Computed values

r2SCAN ΔSCF run on Si (elemental silicon), (C_Si–Bi_Si) defect complex, charge +1, atom: Bi with 1 C at 2.40 Å and 3 Si at 2.66 Å, part of the defect (remark: such values missed their lab check, which had only other elements; one k-point can split like atoms by about 0.3 eV; the frozen core may make Bi's shifts too large) finished: core-level Bi 4f binding-energy shift (relative to Bi on Si's site at charge +1) = 0.25 eV, initial-state part of the Bi 4f shift (relative to Bi on Si's site at charge +1) = 0.28 eV, final-state (screening) part of the Bi 4f shift (relative to Bi on Si's site at charge +1) = -0.03 eV